DFT results

r2SCAN run on a-InGaZnO4 cooled at a rate of 270 × 10¹² K/s, O atom (bonded to 2 In and 2 Ga; 3.72 Å from the defect) at interstitial H (charge -1; as a hydroxyl; nearest metals Ga at 2.5 Å, Zn at 2.6 Å, Zn at 2.7 Å, In at 2.7 Å and Zn at 2.8 Å) (remark: such values missed their lab check; a learned potential made the glass; it may ionize in a larger cell; metals trap two of the electrons, and in HSE06 such forms are almost never as stable as charge +1; includes a lasting rearrangement of the glass) finished: ¹⁷O C_Q = 4.28 MHz, electric field gradient asymmetry parameter = 0.43